ScAuAg, (110) film, about 7 Å thick, with Cu for the outermost Ag; DFT-HSE06; E_vac − E_F 3.93 eV
RhMn3Te8, neutral Rh-on-Mn antisite in a sheet, 36-atom cell; DFT-PBEsol; D(E) averaged from about 0.4 eV below to about 0.4 eV above E_F 0.438 states/eV per atom; spin polarisation in the vicinity of the Fermi level -5.23 %; total spin magnetic moment of the cell 20.58 μ_B; maximum spin magnetic moment on a single atom 2.830 μ_B
orthorhombic La2OS2 (space group Cmc2_1), (0 1 0) surface, 7.6 Å film; PBEsol+D3 (remark: doubtful: it includes the strain energy of another functional's geometry); surface energy per unit area 1.09 J m-2
tetragonal ordered Si0.5Ge0.1Sn0.4 (space group I-4m2), V_{Sn}^× (site 2 of 2), 30-atom cell, from the pure elements; DFT-PBEsol (remark: doubtful: a label or description may not fit the structure that was computed); defect formation enthalpy ΔH_f 1.89 eV
Pd4SrSi4, film, in (100) orientation,, about 8 Å thick (on the ordered crystal's own axes), with Pt for the outermost Pd; DFT-r2SCAN; D(E) averaged from about 0.2 eV below to about 0.2 eV above E_F 0.308 states/eV per atom
monoclinic ordered Hf0.5Ti0.5Ge2 (space group C2/m), (1 1 0) surface, 5.9 Å film; DFT-PBEsol; ⟨d_NN⟩ 2.532 Å; z_max − z_min of the slab's atomic positions 4.441 Å; minimum nearest-neighbour distance 2.475 Å
orthorhombic Al2AgMgSr (space group Imm2); r2SCAN+D3(BJ); D(E) averaged from about 0.4 eV below to about 0.4 eV above E_F 0.452 states/eV per atom
orthorhombic Ga3Zn4Ba2Ge (space group C222), Cd_{Ga} (5-fold site), 1 in 9; DFT-HSE06 (remark: doubtful); substitution energy 0.38 eV
tetragonal ZnCu4Ni4 (space group I4/mmm), (0 0 1) surface, 3.6 Å film; DFT-r2SCAN; ⟨d_NN⟩ 2.408 Å; z_max − z_min of the slab's atomic positions 1.934 Å; minimum nearest-neighbour distance 2.358 Å
cubic KSbF6 (space group Fm-3m), (0 0 1) surface, 4.5 Å film; DFT-PBEsol; VBM depth below vacuum 9.37 eV
GeTe, V_{Ge}^× in a sheet, 36-atom cell; DFT-PBEsol; calculated widest band gap in the vicinity of the Fermi level 0.561 eV; calculated gap between the highest occupied and lowest unoccupied levels 0.000 eV
rhombohedral Ti2Te3 (space group R-3); DFT-PBEsol; D(E) averaged from about 0.4 eV below to about 0.4 eV above E_F 0.711 states/eV per atom
trigonal Zn2Au2YMg (space group P-3m1); PET-MAD-S 1.6 (machine-learned potential); average volume per atom 18.9 Å^3/atom
cubic CoMnNbHf (space group F-43m), (1 1 0) surface, 6.5 Å film; TASK; net magnetization 0.68 μ_B/atom
monoclinic HgZn2Au2Y2 (space group C2/m); MS-PBEl (remark: doubtful: it includes the strain energy of another functional's geometry); enthalpy of mixing ΔH_mix from the C2/m end members Y2Au2Zn3 and Y2Au2Hg3 -20.98 meV atom⁻¹
trigonal Mg3Ca4H14 (space group P31m), Mg_{Ca}^× (site 2 of 2), 63-atom cell; DFT-HSE06; calculated widest band gap in the vicinity of the Fermi level 4.153 eV; calculated gap between the highest occupied and lowest unoccupied levels 4.153 eV
NbPt2Pd6 (space group C2/m), (001) surface, 11.8 Å film; HISS; D(E) averaged from about 0.2 eV below to about 0.2 eV above E_F 0.490 states/eV per atom
orthorhombic CoTeBr (space group Pmmn), free-standing 2D crystal, 1 layer; DFT (LDA); net magnetization 0.00 μ_B/atom
orthorhombic NaCN4H3O (space group Pmma); DFT-r2SCAN; electron effective mass 2.28 m₀
Ti6Si2CN2 (space group C2); PET-MAD-S 1.6 (machine-learned potential); B_0 157 GPa
rhombohedral ZnNiPt2Sc4 (space group R-3m), Zr_{Sc} (14-fold site), 1 in 16; DFT-HSE06; D(E) averaged from about 0.4 eV below to about 0.4 eV above E_F 0.504 states/eV per atom
Ta2VFe (space group Fm-3m), (110) surface, 6.5 Å film; HISS; calculated band gap E_g 0.00 eV
orthorhombic SnZr5Ge2 (space group Fmmm), Al_{Sn}, 1 in 4; DFT-r2SCAN; cell length a 10.19 Å; b lattice parameter 10.19 Å; c 12.73 Å; mean dopant–neighbour distance over the 10 closest atoms 3.004 Å; relative change in volume per atom -0.565 %
tetragonal Al2MnV (space group P4/mmm), He_{i}^×, 32-atom cell; PBEsol+DMFT; largest lasting magnetic moment of any d shell in the paramagnetic regime 2.738 μ_B; largest equal-time local magnetic moment of any d shell 3.071 μ_B
cubic ordered Zr0.75Ti0.25O2 (space group P-43m), Bi_{Ti}, 1 in 4; DFT-HSE06; calculated widest band gap in the vicinity of the Fermi level 2.022 eV; calculated gap between the highest occupied and lowest unoccupied levels 1.330 eV; total spin magnetic moment of the cell 1 μ_B; maximum spin magnetic moment on a single atom 0.169 μ_B
SnB2TiO6 (space group R-3), neutral B vacancy, 40-atom cell, from the pure elements; DFT-PBEsol; defect formation enthalpy ΔH_f 5.38 eV
tetragonal Sc4SbTe3 (space group I4/mmm), (1 0 0) surface, 8.7 Å film; SevenNet-l3i5 (machine-learned potential); surface energy per unit area 0.34 J m-2
triclinic InBiSb2Te6 (space group P1), V_{Te}^× (site 3 of 6), 30-atom cell; rVV10; D(E) averaged from about 0.4 eV below to about 0.4 eV above E_F 0.304 states/eV per atom
ZrPdAs2, film, in (100) orientation,, about 8 Å thick (on the ordered crystal's own axes), with Zn for the outermost Pd; DFT-r2SCAN (remark: doubtful); E_vac − E_F 4.63 eV
monoclinic YP5 (space group P2_1/m), Ca_{Y}, 1 in 6; r2SCAN+SOC; substitution energy 1.44 eV
trigonal Cu2Ag3Co (space group P3m1), (11-20) surface, 4.1 Å film; BEEF-vdW (remark: doubtful: it includes the strain energy of another functional's geometry); surface energy per unit area 1.00 J m-2
CBiO3 (space group R-3m), sheet, 2 layers; DFT (LDA); CBM depth below vacuum 3.66 eV